Simulation summary

1. Cu (space group No. 225), substitutional Au solute on the Cu site at a coherent (111) twin boundary: DFT-r2SCAN (remark: not checked against measurements) segregation energy at the site closest to the fault plane (negative = bound) -0.011 eV
2. Ru (space group No. 194), substitutional Sb solute on the Ru site at a coherent (10-11) twin boundary: PBEsol on r2SCAN geometries (remark: not checked against measurements) E_seg at the tighter in-plane site of the fault, negative for binding -0.333 eV
3. GaN (space group P63mc), Al on Ga's site at the I1 stacking fault on (0001), charge 0: PBEsol on r2SCAN geometries (remark: not checked against measurements) segregation energy at the site closest to the fault plane (negative = bound) -0.001 eV, ΔE_seg (most favorable site near the fault, negative = segregation favored) 0.000 eV
4. Cu substituting for one Co atom at a depth of 0.9 Å in Co/Si-terminated CoSi(100): BEEF-vdW on rescaled rev-vdW-DF2 geometries (remark: the same calculation in rev-vdW-DF2 missed its lab check on pure metals) seg. energy (ref. like site at depth 4.3 Å, negative favors this site) -0.37 eV
5. SiC (space group No. 216), indium at a substitutional silicon site at the extrinsic stacking fault on the (111) plane, charge -1: DFT-r2SCAN (remark: not checked against measurements) dopant segregation energy at the site closest to the fault plane, taken from the side of the polar fault with the lower dopant energy, negative values meaning segregation is favored 0.067 eV, dopant segregation energy at the most favorable site near the fault, taken from the side of the polar fault with the lower dopant energy, negative values meaning segregation is favored -0.031 eV
6. Mo (space group Im-3m), Ge on Mo's site at the coherent twin boundary on (112): DFT-r2SCAN (remark: not checked against measurements) segregation energy at the site closest to the fault plane (negative = bound) -0.077 eV, ΔE_seg (most favorable site near the fault, negative = segregation favored) -0.249 eV
7. GaAs (space group F-43m), Ge on Ga's site at the extrinsic stacking fault on (111), charge +1: HSE06 on r2SCAN geometries (VASP) (remark: not checked against measurements; uncertain by about 0.005 eV from the potential step across the fault) dopant segregation energy at the site closest to the fault plane, taken from the side of the polar fault with the lower dopant energy, negative values meaning segregation is favored -0.004 eV, dopant segregation energy at the most favorable site near the fault, taken from the side of the polar fault with the lower dopant energy, negative values meaning segregation is favored -0.005 eV
8. Hf substituting for one Ti atom in the first layer of the Ti(0001) surface: BEEF-vdW on rescaled rev-vdW-DF2 geometries (remark: the same calculation in rev-vdW-DF2 missed its lab check on pure metals; magnetic, but relaxed without spin; reference state: magnetic, but relaxed without spin) seg. energy (ref. like site at depth 4.5 Å, negative favors this site) -0.09 eV
9. AlP (space group No. 216), As_Al at the (111) intrinsic stacking fault, charge 0: PBEsol on rescaled r2SCAN geometries (VASP) (remark: not checked against measurements) segregation energy at the site closest to the fault plane (negative = bound) -0.147 eV
10. Ir (space group No. 225), As replacing Ir at the peak of the γ-surface path for a 1/6[11-2] displacement on (111): PBEsol on r2SCAN geometries (remark: not checked against measurements) segregation energy at the site closest to the fault plane (negative = bound) -0.428 eV
11. AlN (space group No. 186), substitutional Si solute on the Al site at the (0001) deformation fault (I2), charge +1: DFT-r2SCAN (remark: not checked against measurements) dopant segregation energy at the site closest to the fault plane, taken from the side of the polar fault with the lower dopant energy, negative values meaning segregation is favored 0.284 eV, dopant segregation energy at the most favorable site near the fault, taken from the side of the polar fault with the lower dopant energy, negative values meaning segregation is favored 0.007 eV
12. Rh (space group No. 225), substitutional Pt solute on the Rh site at a coherent (111) twin boundary: RPBE on r2SCAN geometries (remark: not checked against measurements) segregation energy at the site closest to the fault plane (negative = bound) 0.019 eV, ΔE_seg (most favorable site near the fault, negative = segregation favored) 0.013 eV